DFT results

HSE06 gives a tungsten substitutional on vanadium in orthorhombic VCrB2 (vanadium chromium boride) (Amm2, orthorhombic) (1-in-7 replacement) an energy of substitution of 1.37 eV. PBEsol predicts that an iodine substitutional on tellurium (4-fold site) in monoclinic GeSc4Te4 (C2/m, monoclinic) (1-in-24 replacement) has an energy of substitution of -0.51 eV. HSE06 predicts that a carbon substitutional on nitrogen (site 1 of 8) in trigonal ScInAl2N4 (scandium indium aluminum nitride) (P3m1, trigonal) (1-in-32 replacement) (remark: doubtful: it includes the strain energy of another functional's geometry) has an energy of substitution of 4.04 eV. r²SCAN+SOC predicts that a rhodium substitutional on tungsten in cubic WAl12 intermetallic (Im-3, cubic) (1-in-4 replacement) (remark: doubtful) has an energy of substitution of -1.88 eV. r²SCAN+SOC predicts that a phosphorus substitutional on selenium in rhombohedral Pd3Se2 (palladium selenide) (R3, rhombohedral) (1-in-14 replacement) (remark: doubtful: it includes the strain energy of another functional's geometry) has an energy of substitution of -0.21 eV. r2SCAN gives an indium substitutional on aluminum (14-fold site) in tetragonal ScTiNi4Al2 intermetallic (P4/mmm, tetragonal) (1-in-8 replacement) an energy of substitution of 0.63 eV. HSE06 predicts that a ruthenium substitutional on cobalt in cubic RhCoAl2 intermetallic (Fm-3m, cubic) (1-in-8 replacement) (remark: doubtful) has an energy of substitution of -1.52 eV. r2SCAN gives a tellurium substitutional on magnesium in normal spinel Al2MgO4 (1-in-8 replacement) (remark: doubtful: two programs disagree under PBEsol) an energy of substitution of 9.62 eV. HSE06 gives a carbon substitutional on boron (3-fold site) in orthorhombic UFe2B6 (uranium iron boride) (Immm, orthorhombic) (1-in-18 replacement) (remark: doubtful: it includes the strain energy of another functional's geometry) an energy of substitution of 0.96 eV. r²SCAN+SOC gives a gallium substitutional on gold in orthorhombic Ba2AuZn3 intermetallic (Fmmm, orthorhombic) (1-in-4 replacement) (remark: doubtful) an energy of substitution of 0.58 eV. r2SCAN predicts that a germanium substitutional on arsenic (site 1 of 6) in triclinic GaAlAs2 (gallium aluminum arsenide) (P1, triclinic) (1-in-12 replacement) (remark: doubtful: it includes the strain energy of another functional's geometry) has an energy of substitution of 1.94 eV. PBEsol gives Mo substituting for V in VSe (Cmcm) (1 in 16) an energy of substitution of 1.43 eV. r2SCAN gives a fluorine substitutional on nitrogen (site 2 of 6) in trigonal HfZrTi4N6 (hafnium zirconium titanium nitride) (P3m1, trigonal) (1-in-24 replacement) an energy of substitution of 0.52 eV. r2SCAN gives a silicon substitutional on antimony (4-fold site) in tetragonal GeLa2Ni4Sb3 (P-4m2, tetragonal) (1-in-12 replacement) an energy of substitution of -0.32 eV. HSE06 predicts that a tin substitutional on germanium (site 2 of 5) in triclinic C9Ge5Si2 (P1, triclinic) (1-in-15 replacement) (remark: doubtful: it includes the strain energy of another functional's geometry) has an energy of substitution of 1.24 eV. SevenNet-0 (machine-learned potential) predicts that a tellurium substitutional on selenium (site 1 of 4) in monoclinic TiZr2TaSe8 (titanium zirconium tantalum selenide) (C2/m, monoclinic) (1-in-16 replacement) (remark: doubtful: it includes the strain energy of another functional's geometry) has an energy of substitution of 0.43 eV.